Computed values

AuAg₂Cs₃Cl₆ (space group C2/m) / PBEsol / mean Cs-site bond distance (CN = 6): 3.448 angstrom
Al4PAs2Sb (space group P-4m2) / WC / calculated direct band gap: 0.989 eV
PdTa₂ (space group I4/mmm) / r²SCAN / volumetric mass density: 15.46 g/cc / mean nearest-neighbour (NN) spacing: 2.812 angstrom / length of lattice vector a: 2.812 angstrom / c: 12.73 angstrom / mean Ta-site bond distance (CN = 14): 3.045 angstrom
Rh₃V (space group Pm3̄m), +0.75% uniaxial strain along [111] / HSE06 / average DOS within approximately ±0.2 eV of the Fermi level: 0.387 states/eV per atom / Fermi velocity averaged over the Fermi surface: 6.472 10⁵ m/s / strain-induced change in total energy: 1.226 meV per atom / longitudinal stress in uniaxial tension (+) or compression (−): 3.938 GPa
ordered CdGeAs₀.₅P₁.₅ (space group C2), +1% uniaxial strain along [100] / PET-OMat-S (machine-learned potential) (remark: without LO-TO splitting) / highest-frequency Γ mode without LO–TO splitting: 349 cm^-1
Zn₂Ni₃CoSc₆ (space group I4mm), +0.8% biaxial strain in the (001) plane / r²SCAN (remark: without LO-TO splitting) / highest-frequency Γ mode without LO–TO splitting: 275 cm^-1
NbGeAs (space group P4/nmm) / LDA (VWN) / average DOS within approximately ±0.2 eV of the Fermi level: 0.324 states/eV per atom
GaBNAs (space group P6̄m2) / MACE-MPA-0+D3(BJ) (machine-learned potential) (remark: doubtful: it relaxed to a cell whose proportions differ from the given one's by over 8%) / formation enthalpy: 0.14 eV/atom
Sc2Se3 (space group R-3c) / LDA / hole eff. mass (directional harmonic avg.): 0.253 m0 / Voigt–Reuss–Hill shear modulus: 31.47 GPa / E_VRH: 83.08 GPa / elastic stiffness c11: 109.5 GPa / elastic stiffness c12: 56.34 GPa
Li₂Ti (space group P6/mmm) / BEEF-vdW / volume per atom: 16.6 Å^3/atom
InScSb₂Se₂Te₄ (space group Pm) / r2SCAN+D3(BJ) / volume per atom: 29.7 Å^3/atom
WVRu6 (space group P-6m2) / HSE06 / average DOS within approximately ±0.2 eV of the Fermi level: 1.002 states/eV per atom
SnInPd₆ (space group Fm3̄m) / MS2 / volume per atom: 15.7 Å^3/atom
ZrScGe₂As₂ (space group P4mm) / HSE06 / softest optical mode frequency at q = 0 (negative if unstable): 70.22 cm^-1
BiYO₂I₂ (space group P4mm), +3% biaxial strain in the (001) plane / evGW@r2SCAN / calculated band gap: 3.28 eV
Si2N2O (space group Cmc21), +0.8% biaxial strain in the (100) plane / r²SCAN (remark: without LO-TO splitting) / highest-frequency Γ mode without LO–TO splitting: 1084 cm^-1
SnGe5C2 (space group Cmm2), at 8 GPa / PBEsol / softest optical mode frequency at q = 0 (negative if unstable): 43.55 cm^-1
Rh₂LaB₂O (space group I4/mmm) / HSE06 / elastic stiffness c33: 329.9 GPa / elastic stiffness c44: 97.91 GPa / Poisson's ratio (Hill): 0.287 / longitudinal wave speed cL in a polycrystal: 6.409 km/s / shear sound speed (polycrystalline): 3.502 km/s / θD from elastic constants: 501.4 K
Ag2Al (space group C2/c) / LDA (remark: doubtful: it includes the strain energy of another functional's geometry) / formation enthalpy: -0.13 eV/atom
HgAgCuSiSeTe₃ (space group P1), on the lattice of NaAgHgSiSeTe3 / HSEsol / calculated direct band gap: 0.940 eV
gray tin (Sn), +0.8% uniaxial strain along [001] / LDA+SOC / average DOS within approximately ±0.2 eV of the Fermi level: 0.091 states/eV per atom
SiC (space group I2₁2₁2₁), at 20 GPa / r²SCAN / longest center-to-vertex distance in the C coordination polyhedron: 1.572 angstrom / ΔV/V: -8.542 %
CdO (space group R3m) / HSE06 / calculated band gap: 1.05 eV [measured: CdO (Fm-3m): optical gap 2.1 eV (mostly optical values, may exceed electronic gap)]
ordered In₀.₂₅Al₀.₅Ga₀.₂₅As₀.₅Sb₀.₅ (space group Pm) / LDA (remark: doubtful: the gap is so narrow that the bands may be crossed or inverted) / calculated direct band gap: 0.095 eV